Calculated properties

Compound & System & Theory & Remark & Electron transfer upward from layer 1 to layer 2 [×10¹² cm⁻²] & Electron transfer upward from layer 2 to layer 3 [×10¹² cm⁻²] \\
\hline
3L MoS₂/WS₂/WS₂ (bottom → top, AbA CaC AbA) & anion positions in capital letters, lowest plane first, strained to remove the lattice mismatch & r2SCAN+rVV10 & not checked against measurements & -2.73 & 1.72 \\